crystal & symmetry & case & method & remark & result \\
\hline
rock-salt magnesium sulfide & Fm-3m & - & Kwant, on bands from HSE06 with spin-orbit coupling & or more, for an indirect gap, without phonons & zero-bias specific tunnel resistance 5 log₁₀ of Ω cm² \\
BiSb3S6 & P2_1/m & plane: (0 0 1), donors: 5, acceptors: 5, bias: 0.3, permittivity: 12 & Kwant, on bands from HSE06 with spin-orbit coupling & for an indirect gap, without phonons, with a chosen permittivity of 12 & zero-bias specific tunnel resistance 3.3 log₁₀ of Ω cm²; forward-bias peak tunneling current -5.8 log₁₀ of A/cm² \\